Calculated properties

We ran LDA on cubic perovskite lanthanum aluminate (at a pressure of 6 GPa) and found that its a is 3.713 Å, its volumetric mass density is 6.939 g/cm3, its average distance from each atom to its closest neighbor is 2.010 Å, its min. La–1NN distance is 2.625 Å, its d_max from La to its first coordination shell is 2.625 Å and its volumetric change is -2.512 %. In the lab, LaAlO3 (perovskite, Pm-3m) at ambient pressure shows a = 3.79 Å (cubic perovskite cell). In the lab, LaAlO3 (perovskite, R-3c) at ambient pressure shows a density of 6.532 g/cm³ (from unit-cell volume).